DFT results

At the PET-OMat-S (machine-learned potential) level, ZrAuZn2 (space group F-43m) (remark: without LO-TO splitting) shows a highest Γ-point phonon frequency of 178 cm⁻¹.
At the DFT (r2SCAN) level, trigonal CsScMnBr6 (11-20) (space group P312) (13.6 Å thick) shows a conduction band minimum below the vacuum level of 3.76 eV.